{"formula": "Ti", "sg": "P6₃/mmc, no. 194", "case": "C atoms randomly occupying interstitial sites, defect-to-lattice-site ratio 12.0:100", "xc": "DFT-PBEsol", "volumetric mass density [g/cm³]": 4.68, "volume change relative to the perfect crystal with the same number of lattice sites (uncertainty at least 0.5 percentage points) [%]": 4.7}
{"formula": "solid Si3O3Cl6 (SMILES Cl[Si]1(Cl)O[Si](Cl)(Cl)O[Si](Cl)(Cl)O1)", "case": "molecular crystal, sp. gr. P1̄, Z(primitive) = 2", "xc": "rev-vdW-DF2", "dens. [g/cm³]": 2.037, "lowest optical phonon frequency at Γ [cm^-1]": 30}
{"formula": "wurtzite-phase AlN", "case": "(0001) film, biaxial in-plane strain of +1%", "xc": "r2SCAN+rVV10", "crystallographic density [g/cm³]": 3.235, "effective polar phonon frequency (⊥ c) [cm^-1]": 663, "effective polar-mode frequency along the c-axis [cm^-1]": 611}
{"formula": "tetragonal (P42/nmc) ZrO2 with Gd on 3.12% of the cation sites, Ga on 3.12% of the cation sites and compensating vacancies on 1.56% of the O sites", "case": "stress-free, one quasi-random Zr30GdGaO63 cell", "xc": "r2SCAN+rVV10", "crystallographic density [g/cm³]": 6.130, "effective polar phonon wavenumber [cm^-1]": 226}
{"formula": "monoclinic Hf₀.₅Zr₀.₅O₂, space group P21/c, doped with magnesium (3.12% of cation sites) and containing 1.56% compensating oxygen vacancies", "case": "in-plane lattice fixed to the polar phase's (001) plane at +1% biaxial strain, most stable orientation of this phase, one Zr₁₆Hf₁₅MgO₆₃ special quasirandom structure", "xc": "r2SCAN+rVV10", "crystallographic density [g/cm³]": 7.714, "effective polar phonon wavenumber [cm^-1]": 338}
{"formula": "polar orthorhombic (Pca21) Hf0.5Zr0.5O2 with La on 6.25% of the cation sites and compensating vacancies on 1.56% of the O sites", "case": "(001) film at -2% biaxial strain, one quasi-random Hf15Zr15La2O63 cell", "xc": "r2SCAN+rVV10", "crystallographic density [g/cm³]": 8.315, "effective polar phonon wavenumber [cm^-1]": 291}
{"formula": "polar orthorhombic (Pca21) HfO2 with La on 12.5% of the cation sites and compensating vacancies on 3.12% of the O sites", "case": "(001) film at -2% biaxial strain, one quasi-random Hf28La4O62 cell", "xc": "r2SCAN+rVV10", "remark": "the polar phase is strongly distorted", "crystallographic density [g/cm³]": 10.097, "effective polar phonon wavenumber [cm^-1]": 277}
{"formula": "monoclinic HfO₂, space group P21/c, doped with neodymium (6.25% of cation sites) and containing 1.56% compensating oxygen vacancies", "case": "in-plane lattice fixed to the polar phase's (001) plane at +2% biaxial strain, most stable orientation of this phase, one Hf₃₀Nd₂O₆₃ special quasirandom structure", "xc": "r2SCAN+rVV10", "crystallographic density [g/cm³]": 9.867, "effective polar phonon wavenumber [cm^-1]": 333}
{"formula": "amorphous Hf41Si11N48", "case": "without spin", "xc": "DFT (r2SCAN)", "remark": "not checked against measurements; a learned potential made the glass", "mass-to-volume ratio [g/cm³]": 9.89, "density of states at the Fermi level [states/(eV atom)]": 0.15}
{"formula": "ZrSi", "sg": "Cmcm, no. 63", "case": "randomly located zirconium vacancy defects (V_Zr), Zr-site fraction 12%, overall site fraction 6.2/100", "xc": "DFT-PBEsol", "volumetric mass density [g/cm³]": 5.23, "volume change relative to the perfect crystal with the same number of lattice sites (uncertainty at least 0.5 percentage points) [%]": -0.9}
{"formula": "ZrO₂:Y,F (P21/c monoclinic) with 3.12% cation-site Y and 1.56% anion-site F", "case": "zero stress, one Zr₃₁YO₆₃F special quasirandom structure (SQS)", "xc": "r2SCAN+rVV10", "crystallographic density [g/cm³]": 5.805, "effective polar phonon wavenumber [cm^-1]": 347}
{"formula": "Mg-substituted wurtzite BeO (25% cation-site substitution)", "case": "zero stress, one Be₃₆Mg₁₂O₄₈ special quasirandom structure (SQS)", "xc": "r2SCAN+rVV10", "crystallographic density [g/cm³]": 3.036, "effective polar phonon frequency (⊥ c) [cm^-1]": 602, "effective polar-mode frequency along the c-axis [cm^-1]": 521}
{"formula": "WC", "sg": "P6̄m2, no. 187", "case": "random substitution of carbon by hydrogen, C-site fraction 12%, overall site fraction 5.9/100", "xc": "DFT-PBEsol", "volumetric mass density [g/cm³]": 15.8, "volume change relative to the perfect crystal with the same number of lattice sites (uncertainty at least 0.5 percentage points) [%]": -0.3}
{"formula": "t-phase ZrO₂ (space group P42/nmc) with 3.12 cation% In and 3.12 cation% Ta", "case": "zero stress, one Zr₃₀InTaO₆₄ special quasirandom structure (SQS)", "xc": "r2SCAN+rVV10", "crystallographic density [g/cm³]": 6.261, "effective polar phonon wavenumber [cm^-1]": 174}
{"formula": "polar orthorhombic Hf₀.₅Zr₀.₅O₂ (space group 29) with cation-site Gd at 6.25% and compensating O vacancies on 1.56% of the O sublattice", "case": "(001) epitaxial film, +2% biaxial strain, alloy modeled by one Hf₁₅Zr₁₅Gd₂O₆₃ SQS", "xc": "r2SCAN+rVV10", "crystallographic density [g/cm³]": 7.981, "effective polar phonon wavenumber [cm^-1]": 280}
{"formula": "wurtzite AlN with Be on 2.08% of the cation sites and O on 2.08% of the anion sites", "case": "stress-free, one quasi-random Al47BeN47O cell", "xc": "r2SCAN+rVV10", "crystallographic density [g/cm³]": 3.269, "effective polar phonon frequency (⊥ c) [cm^-1]": 675, "effective polar-mode frequency along the c-axis [cm^-1]": 623}
{"formula": "monoclinic HfO₂, space group P21/c, doped with antimony (18.8% of cation sites) and containing 4.69% compensating oxygen vacancies", "case": "zero stress, one Hf₂₆Sb₆O₆₁ special quasirandom structure (SQS)", "xc": "r2SCAN+rVV10", "crystallographic density [g/cm³]": 9.278, "effective polar phonon wavenumber [cm^-1]": 309}
{"formula": "t-phase ZrO₂ (P42/nmc) with 6.25% Sb (cation-site basis) and 1.56% compensating O vacancies (O-site basis)", "case": "zero stress, one Zr₃₀Sb₂O₆₃ special quasirandom structure (SQS)", "xc": "r2SCAN+rVV10", "remark": "the tetragonal cell is distorted, and is tetragonal only on average", "crystallographic density [g/cm³]": 6.082, "effective polar phonon wavenumber [cm^-1]": 236}
{"formula": "La-substituted wurtzite GaN (33.3% cation-site substitution)", "case": "(0001) epitaxial film, -1% biaxial strain, alloy modeled by one Ga₃₂La₁₆N₄₈ SQS", "xc": "r2SCAN+rVV10", "crystallographic density [g/cm³]": 6.369, "effective polar phonon frequency (⊥ c) [cm^-1]": 365, "effective polar-mode frequency along the c-axis [cm^-1]": 351}
{"formula": "polar orthorhombic (Pca21) Hf0.5Zr0.5O2 with Sr on 3.12% of the cation sites and compensating vacancies on 1.56% of the O sites", "case": "(001) film at +2% biaxial strain, one quasi-random Zr16Hf15SrO63 cell", "xc": "r2SCAN+rVV10", "crystallographic density [g/cm³]": 7.819, "effective polar phonon wavenumber [cm^-1]": 280}
{"formula": "Ca-Zr co-doped wurtzite AlN with 16.7% Ca and 16.7% Zr on the cation sites", "case": "(0001) epitaxial film, -3% biaxial strain, alloy modeled by one Al₃₂Ca₈Zr₈N₄₈ SQS", "xc": "r2SCAN+rVV10", "crystallographic density [g/cm³]": 3.790, "effective polar phonon frequency (⊥ c) [cm^-1]": 563, "effective polar-mode frequency along the c-axis [cm^-1]": 509}
{"formula": "amorphous phase of Al₃Ir", "case": "melt-quench model", "xc": "DFT-PBEsol", "remark": "a learned potential made the glass", "mass-to-volume ratio m/V [g/cm³]": 7.15, "volume change from the P63/mmc crystal with as many atoms (uncertain by 0.5 points or more) [%]": 4.1}
{"formula": "tetragonal polymorph of HfO₂ (P42/nmc) with titanium replacing 6.25% of the host cations", "case": "in-plane lattice fixed to the polar phase's (111) plane at +2% biaxial strain, most stable orientation of this phase, one Hf₃₀Ti₂O₆₄ special quasirandom structure", "xc": "r2SCAN+rVV10", "remark": "the tetragonal cell is distorted, and is tetragonal only on average", "crystallographic density [g/cm³]": 10.113, "effective polar phonon wavenumber [cm^-1]": 214}
{"formula": "tetragonal polymorph of HfO₂ (P42/nmc) with silicon replacing 6.25% of the host cations", "case": "in-plane lattice fixed to the polar phase's (111) plane at -3% biaxial strain, most stable orientation of this phase, one Hf₃₀Si₂O₆₄ special quasirandom structure", "xc": "r2SCAN+rVV10", "remark": "the tetragonal cell is distorted, and is tetragonal only on average", "crystallographic density [g/cm³]": 10.112, "effective polar phonon wavenumber [cm^-1]": 303}